According to DFT-r2SCAN, L12 MnZn3 (remark: not the ground state) has a mass density of 7.540 g/cm^3, a mean distance to the closest neighbouring atom of 2.694 Å, a unit-cell parameter a of 3.810 Å and a ⟨d⟩ from the Zn site to its 12 NNs of 2.694 Å. Experiment gives it a = 3.85 Å (L1_2, alpha, stable below 320 C). According to r²SCAN+rVV10, trigonal CrSeTe (P3m1) has a mass density of 6.151 g/cm^3, a mean distance to the closest neighbouring atom of 2.556 Å, a unit-cell parameter a of 3.621 Å, a cell length c of 6.147 Å and a ⟨d⟩ from the Cr site to its 6 NNs of 2.601 Å. According to DFT-PBEsol, tetragonal cobalt nickel magnesium carbide CoNi5Mg2C2 (I4/mmm) has a mass density of 6.610 g/cm^3, a mean distance to the closest neighbouring atom of 2.031 Å, a unit-cell parameter a of 5.352 Å, a cell length c of 7.456 Å, a mean interatomic distance between cobalt and its 2 nearest neighbouring atoms of 1.851 Å and a mean interatomic distance between nickel and its 2 nearest neighbouring atoms of 1.889 Å. At the DFT-r2SCAN level, orthorhombic zirconium ruthenium tin germanide Zr3Ru6SnGe2 (Immm) shows a mass density of 10.08 g/cm^3, a mean distance to the closest neighbouring atom of 2.699 Å, a unit-cell parameter a of 4.462 Å, a lattice parameter b of 6.315 Å, a cell length c of 13.38 Å and a mean interatomic distance between tin and its 8 nearest neighbouring atoms of 2.766 Å. According to DFT-PBEsol, orthorhombic Y2Mn3FeAl4C2 (Fmmm) has a mass density of 5.367 g/cm^3, a mean distance to the closest neighbouring atom of 2.224 Å, a unit-cell parameter a of 7.726 Å, a lattice parameter b of 7.743 Å, a cell length c of 10.97 Å and a mean interatomic distance between manganese and its 2 nearest neighbouring atoms of 1.937 Å. According to DFT-r2SCAN, triclinic GePb2SiC3Sn (P1) has a mass density of 7.681 g/cm^3, a mean distance to the closest neighbouring atom of 2.103 Å, a unit-cell parameter a of 5.286 Å, a lattice parameter b of 5.303 Å, a cell length c of 6.267 Å and a mean interatomic distance between silicon and its 3 nearest neighbouring atoms of 1.909 Å. According to DFT-r2SCAN, orthorhombic ruthenium boride Ru2B (Pnnm) has a mass density of 10.07 g/cm^3, a mean distance to the closest neighbouring atom of 2.076 Å, a unit-cell parameter a of 4.804 Å, a lattice parameter b of 5.026 Å, a cell length c of 2.907 Å and a ⟨d⟩ from the B site to its 6 NNs of 2.103 Å. At the DFT-r2SCAN level, rhombohedral strontium cadmium oxide SrCdO2 (R-3m) shows a mass density of 6.486 g/cm^3, a mean distance to the closest neighbouring atom of 2.436 Å, a unit-cell parameter a of 3.520 Å, a cell length c of 16.61 Å and a ⟨d⟩ from the Cd site to its 6 NNs of 2.413 Å. According to DFT-HSE06, orthorhombic zinc tantalum vanadium oxide Zn3TaVO8 (Cmc2_1) has a mass density of 6.022 g/cm^3, a mean distance to the closest neighbouring atom of 1.833 Å, a unit-cell parameter a of 6.191 Å, a lattice parameter b of 11.85 Å, a cell length c of 8.356 Å and a mean interatomic distance between vanadium and its 4 nearest neighbouring atoms of 1.712 Å. According to DFT-r2SCAN, tetragonal Ca4BiTe2Cl (I4/mmm) has a mass density of 4.330 g/cm^3, a mean distance to the closest neighbouring atom of 3.140 Å, a unit-cell parameter a of 6.305 Å, a cell length c of 12.73 Å and a ⟨d⟩ from the Bi site to its 6 NNs of 3.141 Å. At the r²SCAN+D3(BJ) level, orthorhombic yttrium gallium telluride YGaTe3 (Cmc2_1) shows a mass density of 5.286 g/cm^3, a mean distance to the closest neighbouring atom of 2.703 Å, a unit-cell parameter a of 4.257 Å, a lattice parameter b of 22.57 Å, a cell length c of 7.081 Å and a ⟨d⟩ from the Y site to its 6 NNs of 3.062 Å. According to DFT-r2SCAN, cubic intermetallic HfRhBi (F-43m) has a mass density of 12.55 g/cm^3, a mean distance to the closest neighbouring atom of 2.762 Å, a unit-cell parameter a of 6.379 Å and a ⟨d⟩ from the Rh site to its 8 NNs of 2.762 Å. At the DFT-r2SCAN level, PbZn3Se3Te (R3m) shows a mass density of 5.747 g/cm^3, a mean distance to the closest neighbouring atom of 2.553 Å, a unit-cell parameter a of 4.158 Å, a cell length c of 44.46 Å and a ⟨d⟩ from the Pb site to its 4 NNs of 2.998 Å. At the DFT-r2SCAN level, monoclinic strontium magnesium zirconium nitride SrMg2Zr3N6 (C2/m) shows a mass density of 5.365 g/cm^3, a mean distance to the closest neighbouring atom of 2.233 Å, a unit-cell parameter a of 5.700 Å, a lattice parameter b of 9.868 Å, a cell length c of 5.758 Å and a conventional unit cell angle β of 109.3 deg. According to DFT-PBEsol, cubic copper hafnium nitride CuHf3N4 (Pm-3m) has a mass density of 12.33 g/cm^3, a mean distance to the closest neighbouring atom of 2.226 Å, a unit-cell parameter a of 4.452 Å and a ⟨d⟩ from the Cu site to its 6 NNs of 2.226 Å. According to DFT-r2SCAN, NbTa7 (P4/mmm) has a mass density of 15.64 g/cm^3, a mean distance to the closest neighbouring atom of 2.861 Å, a unit-cell parameter a of 4.680 Å, a cell length c of 6.589 Å and a ⟨d⟩ from the Nb site to its 8 NNs of 2.860 Å.